compound  symmetry  case  theory  remark  result
Y2RhNi3Ga4  C222  -  HSE12s  -  mean density of states in a window of roughly ±0.4 eV centred on EF 0.460 states/eV per atom
tetragonal Zr3ZnIn2  P4/mmm  neutral vacant zinc site (Va(Zn)), 24-atom cell, from the pure elements  optPBE-vdW  doubtful: it includes the strain energy of another functional's geometry  formation energy E_f 1.91 eV